Computed values

According to r2SCAN+rVV10, polar Pca2₁ orthorhombic HfO2 ((011) film, biaxial strain ε = +2%, uniform switching, oxygen passing through the cation planes via the Pbcm structure) (remark: this method missed its lab check; real films switch at far lower fields) has an intrinsic Ec from the steepest slope of the path (forward) of 16.6 MV/cm and an intrinsic coercive field for backward switching, from the steepest slope of the energy path of 16.6 MV/cm.
At the DFT (r2SCAN) level, polar orthorhombic (Pca21) ZrO2 with Sn on 3.12% of the cation sites (stress-free, one quasi-random Zr31SnO64 cell, uniform polarization reversal through the tetragonal structure) (remark: the same calculation in r2SCAN+rVV10 missed its lab check; real films switch at far lower fields) shows an intrinsic Ec from the steepest slope of the path (forward) of 10.8 MV/cm and an intrinsic coercive field for backward switching, from the steepest slope of the energy path of 9.7 MV/cm.
According to DFT (r2SCAN), the polar o-phase of Hf0.5Zr0.5O2 (space group Pca2_1) doped with Nb at 12.5% of cation sites and charge-balanced by vacancies on 3.12% of cation sites (stress-free, single Zr14Hf13Nb4O64 special quasirandom structure, collective polarization reversal through the Pbcm intermediate with oxygen crossing the cation planes) (remark: the same calculation in r2SCAN+rVV10 missed its lab check; real films switch at far lower fields) has an intrinsic Ec from the steepest slope of the path (forward) of 16.8 MV/cm and an intrinsic coercive field for backward switching, from the steepest slope of the energy path of 19.8 MV/cm.
At the DFT (PBEsol) level, polar orthorhombic (Pca21) HfO2 with Ti on 18.8% of the cation sites (stress-free, one quasi-random Hf26Ti6O64 cell, uniform polarization reversal with the polar and spacer layers swapping roles) (remark: the same calculation in r2SCAN+rVV10 missed its lab check; real films switch at far lower fields) shows an intrinsic Ec from the steepest slope of the path (forward) of 9.3 MV/cm and an intrinsic coercive field for backward switching, from the steepest slope of the energy path of 12.7 MV/cm.
According to DFT (PBEsol), polar orthorhombic (Pca21) Hf0.5Zr0.5O2 with Bi on 12.5% of the cation sites and compensating vacancies on 3.12% of the O sites (stress-free, one quasi-random Hf14Zr14Bi4O62 cell, uniform polarization reversal through the tetragonal structure) (remark: the same calculation in r2SCAN+rVV10 missed its lab check; real films switch at far lower fields) has an intrinsic Ec from the steepest slope of the path (forward) of 9.8 MV/cm and an intrinsic coercive field for backward switching, from the steepest slope of the energy path of 8.4 MV/cm.
According to DFT (PBEsol), phosphorus-substituted Al0.75Sc0.25N in the wurtzite structure at an anion-site concentration of 8.33% (σ = 0, Al36Sc12P4N44 SQS (one configuration), homogeneous P reversal, wurtzite → h-BN-like → inverted wurtzite) (remark: the same calculation in r2SCAN+rVV10 missed its lab check; real films switch at far lower fields) has an intrinsic Ec from the steepest slope of the path (forward) of 20.1 MV/cm and an intrinsic coercive field for backward switching, from the steepest slope of the energy path of 18.0 MV/cm.
At the DFT (r2SCAN) level, w-ZnO:Sr with Sr at 25% of cation sites (σ = 0, Zn36Sr12O48 SQS (one configuration), homogeneous P reversal, wurtzite → h-BN-like → inverted wurtzite) (remark: the same calculation in r2SCAN+rVV10 missed its lab check; real films switch at far lower fields) shows an intrinsic Ec from the steepest slope of the path (forward) of 20.4 MV/cm and an intrinsic coercive field for backward switching, from the steepest slope of the energy path of 19.6 MV/cm.
According to DFT-LDA, ZrO2:(Sc,F) in the polar Pca2₁ phase, 3.12% cation-site Sc and 1.56% anion-site F (stress-free, single Zr31ScO63F special quasirandom structure, collective polarization reversal through the Pbcm intermediate with oxygen crossing the cation planes) (remark: the same calculation in r2SCAN+rVV10 missed its lab check; real films switch at far lower fields) has an intrinsic Ec from the steepest slope of the path (forward) of 14.2 MV/cm and an intrinsic coercive field for backward switching, from the steepest slope of the energy path of 14.2 MV/cm.
According to DFT (PBEsol), HfO2:(Gd,F) in the polar Pca2₁ phase, 3.12% cation-site Gd and 1.56% anion-site F (stress-free, single Hf31GdO63F special quasirandom structure, collective polarization reversal through the Pbcm intermediate with oxygen crossing the cation planes) (remark: the same calculation in r2SCAN+rVV10 missed its lab check; real films switch at far lower fields) has an intrinsic Ec from the steepest slope of the path (forward) of 17.6 MV/cm and an intrinsic coercive field for backward switching, from the steepest slope of the energy path of 17.6 MV/cm.
At the DFT-LDA level, gadolinium- and titanium-doped Pca2_1 ZrO2 with the two dopants on 12.5% and 6.25% of the cation sites respectively and 3.12% of the O sites vacant for charge compensation (stress-free, single Zr26Gd4Ti2O62 special quasirandom structure, collective polarization reversal through the Pbcm intermediate with oxygen crossing the cation planes) (remark: the same calculation in r2SCAN+rVV10 missed its lab check; the polar phase is strongly distorted; real films switch at far lower fields) shows an intrinsic Ec from the steepest slope of the path (forward) of 16.3 MV/cm and an intrinsic coercive field for backward switching, from the steepest slope of the energy path of 22.9 MV/cm.
According to DFT (r2SCAN), wurtzite GaN with Sc on 41.7% of the cation sites ((0001) film at +2% biaxial strain, one quasi-random Ga28Sc20N48 cell, uniform polarization reversal through the layered hexagonal structure) (remark: the same calculation in r2SCAN+rVV10 missed its lab check; real films switch at far lower fields) has an intrinsic Ec from the steepest slope of the path (forward) of 15.4 MV/cm and an intrinsic coercive field for backward switching, from the steepest slope of the energy path of 15.5 MV/cm.
At the DFT (r2SCAN) level, Hf0.5Zr0.5O2:Ge (Pca2₁, Ge on 6.25% of cation sites) ((111) thin film, in-plane biaxial strain +1%, one Hf15Zr15Ge2O64 quasirandom supercell, homogeneous ferroelectric switching along the Pbcm path in which O²⁻ penetrates the cation planes) (remark: the same calculation in r2SCAN+rVV10 missed its lab check; real films switch at far lower fields) shows an intrinsic Ec from the steepest slope of the path (forward) of 18.6 MV/cm and an intrinsic coercive field for backward switching, from the steepest slope of the energy path of 20.3 MV/cm.